Calculated properties

Crystal	Space group	System	Functional	Remark	Result
a-InGaZnO₄ (6.9 OH/nm²)	-	band of the umbrella of CH3 bonded to C (mixed with the bend of CH bonded to two C and O; 2 modes per cell) at the reacting site after the step O-AlMe(OiPr)* + H2O → O-Al(OH)(OiPr)* + CH4 (earlier: AlMe2(OiPr) monomer binds at O-H and loses Me as CH4), A_cell = 1.2 nm²	r2SCAN+rVV10	not checked against measurements; one small patch, and a learned potential made the glass; the product may have lower forms	infrared intensity (per cell, field normal to the surface) 5.5 km/mol
Pca2_1 HfO₂ (100) slab in vacuum (6 cation layers)	-	c as the polar axis, uptake of 2 NH₃ per surface in a 25 Å² cell	HSE06 on r2SCAN+rVV10 geometries	not checked against measurements; it may have no barrier to the lower form; sensitive to the arrangement of H; only metastable; the k-mesh can miss a band edge	electron affinity (from the bulk band edge, mean of both faces) -1.20 eV
near-interface V_Si at SiO₂/relaxed Si₀.₅Ge₀.₅(001)	-	1.8 Å into the Si0.5Ge0.5 from interface 2, at a site bonded to 1 Ge + 1 O + 2 Si, Fermi level at the VBM of Si0.5Ge0.5, against Si	HSE06	one site in one model; the defect moves or rebonds away from this site; includes a wider rearrangement of the stack; not checked against measurements	formation energy (charge +1) 2.74 eV
silicon monovacancy near the interface of Si₃N₄ with the (001) face of silicon	-	1.2 Å into the Si from interface 1, at a site bonded to 2 N + 2 Si	HSE06	one site in one model; shallow levels aren't counted; the defect moves or rebonds away from this site; includes a wider rearrangement of the stack; its rebonding leaves an atom further out short of a bond	stable charge with the Fermi level at the VBM of Si 0.00 e; stable charge with the Fermi level at the CBM of Si -1 e
Nb	Im-3m	freestanding 1.17-nm-thick (110)-oriented thin film, 5 atomic layers thick, top surface covered by an ordered hydrogen overlayer at 6.4 atoms nm⁻²	RPBE on rescaled r2SCAN geometries	not checked against measurements	adsorption energy per H atom (against ½ H2, negative if bound, without zero-point energy) -0.80 eV
4H-SiC	P6₃mc	B–Mg defect pair (B(Si)–Mg(Si)), ground-state structure at each charge state q	HSE06	not checked against measurements	relaxation volume (charge -2, Fermi level at the valence band top) 1.4 Å³; relaxation volume (charge -2, Fermi level at the conduction band bottom) 0.7 Å³; slope of the formation energy with tensile biaxial strain in the (001) plane (charge -2, Fermi level at the valence band top) 35 meV/%; slope of the formation energy with tensile strain under uniaxial stress along [100] (charge -2, Fermi level at the valence band top, minimum over orientations) -1 meV/%; slope of the formation energy with tensile strain under uniaxial stress along [100] (charge -2, Fermi level at the valence band top, maximum over orientations) 22 meV/%
the reaction 2 Ni(CH2CHCH2)Cp(g) + 2 SiH3Cl(g) → Ni2Si(s) + 2 CpH(g) + 2 CH3CHCH2(g) + SiCl2(g) + H2(g)	-	-	RPBE//rev-vdW-DF2	this method missed its lab check, putting depositions too far uphill	electronic reaction energy -2.46 eV; reaction free energy with each gas at 1 bar (200 °C) -3.77 eV; reaction free energy with each gas at 1 bar (300 °C) -4.08 eV; reaction free energy with each gas at 1 bar (400 °C) -4.38 eV
amorphous In-Ga-Zn oxide (In:Ga:Zn = 1:3:6)	-	In atom (bonded to 6 O at 2.08 to 2.41 Å), defect-free, quenched sample 6	HSE06 on r2SCAN geometries	such values missed their lab check, which had only other elements; a learned potential made the glass	quadrupole coupling C_Q of ¹¹⁵In -132 MHz
θ-Al₂O₃	-	Y–vacancy defect pair (Y(Al)–Vac(Al)), minimum-energy geometry along the jump path	PBEsol	a rival form or path lies close; not checked against measurements	lowest principal value of the elastic dipole (positive if it expands the crystal) (charge -3, Fermi level at the valence band top) -7.5 eV; middle principal value of the elastic dipole (positive if it expands the crystal) (charge -3, Fermi level at the valence band top) 17.5 eV; highest principal value of the elastic dipole (positive if it expands the crystal) (charge -3, Fermi level at the valence band top) 28.0 eV
hexagonal La₂O₃	P-3m1	C on the La site, spin magnetic moments of 0 and 1 μB in charge states +1 and 0, respectively	DD-r2SCAN	one charge is never the lowest (negative U); from an extrapolated curve; such barriers missed their lab check, and real ones can be far lower	classical capture barrier from the configuration-coordinate curves (electron capture at charge +1) 0.02 eV; Marcus capture barrier (electron capture at charge +1) 0.02 eV
elementary step CHCHCCHC* + * → CHCCHC* + CH* on Ir(100)	-	-	RPBE//rev-vdW-DF2	not checked against measurements	reaction energy (each species adsorbed separately) -0.42 eV
zinc-blende GaAs	-	C–Sn defect pair (C(As)–Sn(Ga)), ground-state structure at each charge state q	HSE06	-	lowest principal value of the elastic dipole (positive if it expands the crystal) (charge 0) -8.2 eV; middle principal value of the elastic dipole (positive if it expands the crystal) (charge 0) -8.2 eV; highest principal value of the elastic dipole (positive if it expands the crystal) (charge 0) -7.3 eV
2H-WSe₂ (P63/mmc) substitutionally doped with manganese to 6.7×10²⁰ cm⁻³ (4.17% of the tungsten sites)	-	bulk, supercell with neutral dopants, fixed undoped r2SCAN+rVV10 lattice, Wyckoff site symmetry mm2, spin-orbit coupling omitted	r2SCAN on r2SCAN+rVV10 geometries	not checked against measurements; another form is close in energy, and other methods may prefer it; the valence band edge is ill-defined	shift on doping of the lowest level into which the valence band edge splits (majority spin) -0.198 eV; spectral weight of the lowest level into which the valence band edge splits (majority spin) 62 %; shift on doping of the second-lowest level into which the valence band edge splits (majority spin) 0.267 eV; spectral weight of the second-lowest level into which the valence band edge splits (majority spin) 24 %; shift on doping of the third-lowest level into which the valence band edge splits (majority spin) 0.575 eV; spectral weight of the third-lowest level into which the valence band edge splits (majority spin) 11 %
HfSSe-on-ZrS₂ bilayer, with the HfSSe layer ordered S-Hf-Se upward, going from AbC AcB to AbC BaC stacking by sliding	-	atomic planes listed from the bottom, A/B/C for anions, layers strained to share one in-plane unit cell	HSE06-D3(BJ) on r2SCAN+rVV10 geometries	not checked against measurements	change in the electrostatic potential step (vacuum above minus below) -28.3 mV; switchable 2D polarization (half the magnitude of the change in the vertical dipole per area) 0.125 pC/m
reaction of adsorbed MoO(OH)Br₂ with adsorbed H to form adsorbed MoOBr₂ and adsorbed H₂O on the Si-terminated (110) facet of Mo₅Si₃	-	-	RPBE//rev-vdW-DF2	only an estimate, as no saddle converged	activation barrier from the separately adsorbed reactants 1.75 eV
bare Ta(110) slab	-	C atom (in C14H17Ru; bonded to H, 2 C and Ru, and to Ta of the surface) of reacted Ru(EtCp)2 (split into C14H17Ru (on Ta) and H (on Ta)), surface coverage 0.81 nm⁻²	r2SCAN ΔSCF on r2SCAN+rVV10 geometries	its lab check passed, but had no case like this; other products may be lower	core-level C 1s binding energy (from the Fermi level, calibrated to one measured line) 284.69 eV
rhombohedral LaAlO₃	R-3c	H–H defect pair (Hᵢ–Hᵢ), charge +2, Ci symmetry, local vibrational mode: the highest of 5, shared by the defect's H and H	r2SCAN	-	share of the mode's kinetic energy (on the other of the defect's two H) 0.51; share of the mode's kinetic energy (on one of the defect's two H) 0.44; share of the mode's kinetic energy (on an O 0.98 Å from the defect's H, the higher in share of 2 such) 0.03; share of the mode's kinetic energy (on an O 0.98 Å from the defect's H, the lower in share of 2 such) 0.03; angle of the motion from the c axis (for the other of the defect's two H) 52 degrees
alpha-quartz SiO₂	P3₂21	B–Zr defect pair (B(Si)–Zr(Si)), ground-state structure at each charge state q	HSE06	the supercell may bias an open shell's anisotropy; not checked against measurements	lowest principal value of the elastic dipole (positive if it expands the crystal) (charge 0) -4.4 eV; middle principal value of the elastic dipole (positive if it expands the crystal) (charge 0) 2.7 eV; highest principal value of the elastic dipole (positive if it expands the crystal) (charge 0) 6.4 eV
tin silicate model compound Si(OH)₃-OSn(OH)₃ undergoing Si–O cleavage by H₃PO₄ in aqueous medium	-	3 additional explicit water molecules, 1 M etchant, associative mechanism	ωB97M-V/SMD//B3LYP-D4	this method missed its lab check; in ωB97M-V/SMD it lies below a neighboring minimum, so is no barrier from that side; includes the metal's uptake of water; the metal may hold too few waters; forms with a further bridge, which can be much lower, were left out	Gibbs energy of the second transition state relative to the separated reactants (H transfer, 25 °C) -19.0 kJ/mol; Gibbs energy of the fourth transition state relative to the separated reactants (H transfer, 25 °C) -2.7 kJ/mol
zinc-blende GaSb	F-43m	Ti on the Ga site, spin magnetic moments of 1 and 2 μB in charge states 0 and -1, respectively	r2SCAN	such values missed their lab check	relaxation energy (charge 0, from the geometry of charge -1) 0.04 eV; Huang Rhys factor (charge 0, from the geometry of charge -1) 3.0; effective phonon energy (charge 0, along the 0/-1 configuration coordinate) 13 meV; relaxation energy (charge -1, from the geometry of charge 0) 0.04 eV; Huang Rhys factor (charge -1, from the geometry of charge 0) 2.9; effective phonon energy (charge -1, along the 0/-1 configuration coordinate) 14 meV
the reaction CH3CH2CH2CH3* → CH3CH2CH2CH2* + H* on Al/Cu-terminated θ-CuAl2(101)	-	-	harmonic transition-state theory on RPBE//rev-vdW-DF2	the reactant is unbound in this method, so this means little	log10 of the forward rate constant in s⁻¹ (200 °C) -7.0; log10 of the forward rate constant in s⁻¹ (300 °C) -3.8; log10 of the forward rate constant in s⁻¹ (400 °C) -1.5
HfZrO4	P-1	Ce on Zr's site, an ordered alloy	r2SCAN	-	Bader charge of the Ce atom (defect charge 0) 2.41 e; Bader charge of the Ce atom (defect charge -1) 2.13 e
amorphous Ga-Zn-O with Ga:Zn = 5:1	-	Ga atom (bonded to 4 O at 1.80 to 1.93 Å), defect-free quenched configuration #7	r2SCAN	such values missed their lab check; a learned potential made the glass	quadrupole coupling C_Q of ⁷¹Ga -19.1 MHz; field-gradient asymmetry η 0.75
the reaction Hf(NH)I2* + H* → Hf(NH)I* + HI* on Hf/N-terminated HfN(100)	-	-	harmonic transition-state theory on r2SCAN+rVV10//rev-vdW-DF2	the same calculation in rev-vdW-DF2 missed its lab check on barriers; a lower minimum lies just before the saddle; the saddle is mainly another motion than the bond's breaking; a reactant or product has no intact minimum	log10 of the forward rate constant in s⁻¹ (200 °C, per site at unit coverages) -22.4; log10 of the forward rate constant in s⁻¹ (300 °C, per site at unit coverages) -16.1; log10 of the forward rate constant in s⁻¹ (400 °C, per site at unit coverages) -11.6